compound, symmetry, functional, remark, result
Cs2NiAl4Si2 (cesium nickel aluminum silicide), No. 139, r2SCAN+rVV10, -, density 3.88 g/cm³; energy above competing phases 32 meV/atom; cohesive energy 3.69 eV/atom; states at Fermi level 0.19 per eV per atom
S4SbSmSr, No. 62, HSE06 hybrid DFT, 4f levels left out, calculated band gap 2.01 eV
ScZr2Co, Pnma, r2SCAN meta-GGA, -, magnetic moment 0.00 μB per atom
hexaindium heptasulfide, No. 11, HSE06 hybrid DFT, -, magnetic moment 0.00 μB per atom
AgCu4ZnO8 (silver copper zinc oxide), No. 12, r2SCAN meta-GGA, -, formation energy -0.59 eV per atom
LuNi3B2 (lutetium nickel boride), No. 191, r2SCAN meta-GGA, -, volume 10.7 Å³ per atom
ThSn2S4 (thorium tin sulfide), No. 139, HSE06+D3, -, volume 23.8 Å³ per atom
MgCo2O4, Fd-3m, r2SCAN+U, -, shear modulus 86 GPa; Young's modulus 228 GPa
NaSSeTa, No. 186, r2SCAN+rVV10, -, density 7.01 g/cm³; energy above competing phases 8 meV/atom; cohesive energy 5.05 eV/atom
vanadium dioxide fluoride, No. 15, r2SCAN+U+rVV10, -, formation energy -2.44 eV per atom
NaIrS2 (sodium iridium sulfide), No. 164, r2SCAN meta-GGA, -, formation energy -0.86 eV per atom
HgInAlS4 (mercury indium aluminum sulfide), No. 82, r2SCAN meta-GGA, -, volume 24.2 Å³ per atom